rhombohedral WS2, -2.4% strain applied along the [1-100] axis by DD-RSH-CAM => computed band gap Eg 1.8 eV; vs experiment: unstrained WS2 (3R, R3m): optical gap 2.07 eV
tetragonal CaMg3Rh4N4 (I4/mmm) by HSE => polycrystalline longitudinal sound velocity 6.069 km/s, transverse sound velocity vt of the polycrystalline aggregate 3.272 km/s, Debye temperature from elastic constants 459.8 K
monoclinic Ca4AgAs (P2/m) by SOGGA (remark: doubtful: it includes the strain energy of another functional's geometry) => formation energy from the elements -0.4 eV atom⁻¹
PdSn2 (Fm-3m) by DFT-LDA (remark: doubtful) => density of states N(E) averaged over approximately EF ± 0.4 eV 0.402 states/eV per atom
rhombohedral YNiNS (R-3m) by DFT-LDA (remark: doubtful: it includes the strain energy of another functional's geometry) => formation energy from the elements -1.1 eV atom⁻¹
trigonal CsZnSbCl6 (P312) by PET-OMat-S (machine-learned potential) => Hill shear modulus 5.15 GPa, polycrystalline Young's modulus (Hill) 13.82 GPa, C11 27.29 GPa, C12 15.82 GPa, C13 9.43 GPa, C33 15.30 GPa
PbSn5S6 (C2/m) by r²SCAN => lowest zone-center optical phonon frequency (negative if imaginary) -83.58 cm-1
rhombohedral SbN9 (R-3), 8 GPa by r²SCAN+D3(BJ) (remark: without LO-TO splitting) => highest Γ-point phonon frequency 2249 cm-1
tetragonal TbSCl (P4/nmm) by SevenNet-0 (machine-learned potential) => B0 78 GPa
KSeO2F (P21/m), +1.6% uniaxial strain along [100], other dimensions held by evGW0@r²SCAN => computed band gap Eg 7.6 eV
monoclinic CuHg2ScTe4 (Cm) by MACE-MPA-0 (machine-learned potential) => atomic volume 34 Å³ per atom
tetragonal NiAuSn (I4/mmm), -0.75% strain applied along the [100] axis by SevenNet-0 (machine-learned potential) => lowest zone-center optical phonon frequency (negative if imaginary) 34.88 cm-1
Mg2In3AlO8 (R-3m) by r²SCAN+rVV10 => atomic volume 12 Å³ per atom
monoclinic ordered CdSiP0.5Sb0.5As (C2), +2% strain applied along the [010] axis by r²SCAN0 => computed band gap Eg 2.1 eV
monoclinic PdGeTe4 (P2/m) by vdW-DF-cx => atomic volume 27 Å³ per atom
tetragonal CoGa2Se4 (I-42m) by HSE => maximum site-projected spin moment 2.587 μB